Task: estimate the CCSD(T) with measured sublimation enthalpies result for the reaction Ru(cymene)(chd)(g) + 32 N2O(g) → Ru(s) + 16 CO2(g) + 11 H2(g) + 32 N2(g) (chd: 1,3-cyclohexadiene, cymene: p-cymene).
Answer: reaction enthalpy at 298 K -94.78 eV

Task: estimate the LAK on r2SCAN geometries result for an O atom (bonded to 2 In and 1 Zn; 2.91 Å from the defect) at an O vacancy holding two H (charge +2; as one H on metal and a hydroxyl; the missing O was bonded to 1 In, 1 Ga and 2 Zn; nearest metals Ga at 1.8 Å, Zn at 2.1 Å, In at 2.5 Å, Zn at 2.9 Å and Zn at 3.5 Å) in amorphous mixed oxide of indium, gallium and zinc in the atomic proportions 4:2:3 (remark: such values missed their lab check; a learned potential made the glass).
Answer: quadrupole coupling C_Q of ¹⁷O 4.45 MHz

Q: What does r2SCAN give for an O atom (neighbours Ga at 1.80 Å (which has 3 O), Zn at 1.89 Å (4 O), In at 2.05 Å (6 O); 2.61 Å from the defect) at an O vacancy (charge +1; the missing O was bonded to 2 In and 1 Ga; nearest metals Ga at 1.8 Å, In at 2.0 Å, In at 2.5 Å, Ga at 3.5 Å and In at 3.5 Å) in amorphous InGaZnO4 (cooled at 270 K/ps) (remark: not checked against measurements; a learned potential made the glass; this form is never the stable one in HSE06)?
A: The isotropic ¹⁷O hyperfine coupling is -59.4 MHz, the principal ¹⁷O hyperfine value (smallest in size) is -45.7 MHz, the principal ¹⁷O hyperfine value (middle in size) is -46.4 MHz and the principal ¹⁷O hyperfine value (largest in size) is -86.1 MHz.

Q: What does PBEsol ΔSCF on r2SCAN geometries give for fluorine substituting for oxygen neighboring an interstitial nitrogen atom in monoclinic hafnia in P2₁/c (charge 0, on the O site with 3 Hf at 2.04 to 2.14 Å, atom: O with 1 N at 1.51 Å and 3 Hf at 2.11 to 2.70 Å, part of the defect) (remark: such values missed their lab check)?
A: The core-level O 1s binding-energy shift (relative to the mean over O's sites in the perfect crystal) is 1.05 eV.

Task: estimate the HISS result for the N_O defect in amorphous Ga₂O₃ (3-fold O site, pre-defect bonds to Ga of 1.82/1.91/1.95 Å) (remark: a learned potential made the glass; not checked against measurements, and a related check on crystals missed; a single hole may be bound too weakly; one site in one model).
Answer: transition level below conduction band (+1/0) 2.19 eV, transition level below conduction band (0/-1) 1.68 eV, transition level above valence band (+1/0) 2.53 eV and transition level above valence band (0/-1) 3.04 eV

Task: estimate the ωB97M-V//ωB97X-D3(BJ) result for the gas-phase dissociative ionization e⁻ + WO2(OMe) → WO2 + OCH3⁺ (rearranged) + 2 e⁻ (remark: not checked against measurements; spin-contaminated).
Answer: thermochemical threshold energy at 0 K 12.03 eV

Task: estimate the PBE0-D3(BJ)//ωB97X-D3(BJ) result for the dissociation of an isolated SiCl₃(NH₂) molecule into SiCl₂(NH₂) and Cl⁻ upon capture of a free electron (remark: not checked against measurements).
Answer: thermochemical threshold energy at 0 K 1.12 eV

Q: What does PBE0-D3(BJ)//ωB97X-D3(BJ) give for the gas-phase dissociative electron attachment e⁻ + GaH3(NMe3) → GaH2(NMe3) + H⁻ (remark: not checked against measurements)?
A: The thermochemical threshold energy at 0 K is 2.84 eV.

Task: estimate the rev-vdW-DF2 result for the surface dissociation step SiCl₂F₂* + * → SiClF₂* + Cl* on Co/Si-terminated CoSi(100) (remark: this method missed its lab check; an adsorbed state has a lower form, perhaps behind a barrier; DFT didn't follow the whole path).
Answer: activation barrier from the adsorbed reactant 0.30 eV

Q: What does PBEsol give for wurtzite GaN with Sc on 8.33% of the cation sites (stress-free, one quasi-random Ga44Sc4N48 cell) (remark: the same calculation in r2SCAN+rVV10 missed its lab check)?
A: The optical permittivity perpendicular to c is 5.95 and the optical permittivity along c is 6.14.

Task: estimate the r2SCAN result for Se on N's site in beta-Si3N4 in P63/m (on the N site with 3 Si neighbours at a mean 1.73 Å, net spin 0 μB at charge +1 and 1 μB at charge 0, in a metastable form at charge +1) (remark: one charge is never the lowest (negative U)).
Answer: mass-weighted displacement ΔQ between the charge states (+1/0) 5.10 amu^½ Å and largest displacement of an atom between the charge states (+1/0) 0.81 Å

Task: estimate the CCSD(T)//ωB97X-D3(BJ) result for the gas-phase dissociative electron attachment e⁻ + CoF(NH2) → Co(NH2) + F⁻ (remark: not checked against measurements).
Answer: thermochemical threshold energy at 0 K 2.23 eV

Task: estimate the ωB97X-D3(BJ) result for the transition state of the gas-phase silylation WH2Cp2 + SiH4 → WH2(SiH3)Cp + CpH (along the triplet reaction coordinate).
Answer: H-C distance (forming bond) 1.65 Å and H-C Mayer bond order (forming bond) 0.28

Task: estimate the RPBE-D3//r2SCAN+rVV10 result for atomic H adsorbed on α-quartz SiO2(0001) with 9.7 F per nm² (adsorbate surface density 0.70 × 10¹⁸ m⁻²) (remark: not checked against measurements).
Answer: adsorption energy (negative if bound) -0.03 eV and adsorption energy (against half a free H2 molecule) 2.26 eV

Q: What does PBEsol give for polar orthorhombic HfO₂ containing Zr on 50% of the cation sites in a planar arrangement, adjacent cation planes normal to the b axis being filled in turn (Hf₁₆Zr₁₆O₆₄ simulation cell under stress-free conditions, homogeneous 180° switching through the Pbcm structure with oxygen crossing the metal-atom planes) (remark: the same calculation in r2SCAN+rVV10 missed its lab check; real films switch at far lower fields)?
A: The intrinsic coercive field from the path's steepest slope (forward) is 16.3 MV/cm and the intrinsic coercive field from the path's steepest slope (backward) is 16.2 MV/cm.

Task: estimate the r2SCAN+rVV10//rev-vdW-DF2 result for the surface reaction NbCl₅_ads + Si_ads → NbCl₄_ads + SiCl_ads on Si-terminated NbSi₂(101̄2) (remark: the same calculation in rev-vdW-DF2 missed its lab check; the saddle has no imaginary mode on a rigid slab).
Answer: activation barrier from the separately adsorbed reactants 1.04 eV

Q: What does r2SCAN give for the (110) facet of cubic platinum dialuminide (PtAl₂) in Fm3̄m (fluorite-type structure, 16.7 Å slab, relaxed in the 1×1 cell, cut between atomic planes 2.09 Å apart, with Pt and Al outermost on both sides, for the outermost Pt atom)?
A: The outward displacement from the bulk site is -0.06 Å, the lateral displacement from the bulk site is 0.00 Å, the Bader charge is -3.12 e and the shortest Pt-Al distance is 2.498 Å.

Task: estimate the HSE06 ΔSCF on r2SCAN geometries result for Sb on Si's site next to Zn on Si's site in diamond cubic Si in Fd-3m (charge -1, atom: Sb with 3 Si at 2.54 to 2.55 Å and 1 Zn at 2.57 Å, part of the defect) (remark: such values missed their lab check, which had only other elements; one k-point can split like atoms by about 0.3 eV).
Answer: core-level Sb 3d binding-energy shift (relative to Sb on Si's site at charge +1) -1.18 eV

Q: What does HSE06 give for V_N near the SiO₂/Si₃N₄ interface (layer: amorphous Si₃N₄, distance from interface 2: 6.2 Å, bonded atoms: 3 Si) (remark: one site in one model; a nearby site is lower; a lower state of another sort isn't counted; includes a wider rearrangement of the stack; not converged with the cell's size; this method missed its lab check)?
A: The effective correlation energy U (charge +2) is -0.15 eV.

Q: What does r2SCAN give for a silicon dangling bond back-bonded to one silicon and two germanium atoms near the interface of HfO₂/SiO₂ on Si₀.₇₅Ge₀.₂₅(001) biaxially strained to match silicon (0.6 Å into the Si0.75Ge0.25 from interface 4, the lower (001) face of Si0.75Ge0.25 against SiO2, total charge 0, reaction: Si• + HF → Si-F + H) (remark: one path at one site in one model; the released atom ends up bonded, not free; not checked against measurements)?
A: The reaction energy (final less initial state) is -0.11 eV.

Q: What does HSE06-D3(BJ)//r2SCAN+rVV10 give for the reaction Ru(tmm)(CO)3 → Ru(tmm)(CO)2* + CO (Ru(tmm)(CO)3 = tricarbonyl(trimethylenemethane)ruthenium) at a full inhibitor layer of acetic acid (bound by AcOH + OH* → C2H3O2* + H2O; 5.4 per nm²) on amorphous Al₂O₃ with 7.2 OH/nm² (1.11 nm² supercell) (remark: not checked against measurements; a surface atom is drawn up, over an unknown barrier; one patch of a glass that a learned potential made; the reference layer relaxed to a lower form; the slab has a lower form)?
A: The reaction energy (from the separated reactants to the adsorbed products) is 1.99 eV and the reaction energy (from the separated reactants to the separated products) is 2.16 eV.

Q: What does scalar-relativistic MP2 give for an isolated pair of neutral As and Rh atoms (lowest electronic state found, classical scattering by the repulsive part of the potential, by centre-of-mass energy) (remark: not checked against measurements; far from CCSD(T), as second order isn't enough)?
A: The momentum-transfer cross section (at 100 eV) is 4.34 Å², the momentum-transfer cross section (at 300 eV) is 2.85 Å², the momentum-transfer cross section (at 1000 eV) is 1.55 Å² and the momentum-transfer cross section (at 3000 eV) is 0.823 Å².

Task: estimate the DD-PBE0 result for interstitial O in amorphous In-Ga oxide (In:Ga = 1:1) (at a site where it rests at charge 0 as a peroxide ion, with O bonded to In at 2.19 Å, In at 2.24 Å, Ga at 2.33 Å, and O bonded to Ga at 1.87 Å, In at 2.36 Å, Fermi level at the conduction band minimum, against ½O2) (remark: a learned potential made the glass; not checked against measurements, and a related check on crystals missed; one site in one model).
Answer: formation energy (charge 0) 1.22 eV and formation energy (charge -2) -1.21 eV

Task: estimate the HSE06 result for an H atom in an interstitial position near the boundary between orthorhombic Hf₀.₅Zr₀.₅O₂(100) and amorphous Al₂O₃ (2.5 Å from interface 2 in a-Al₂O₃, bonded to 1 O for q = +1 and to 2 Al for q = -1) (remark: one site in one model).
Answer: net spin moment (charge state +1) 0.00 μB, length of the H atom's shortest bond, to O (charge state +1) 0.984 Å and intrinsic atomic orbital (IAO) charge of the H atom (charge state +1) 0.38 e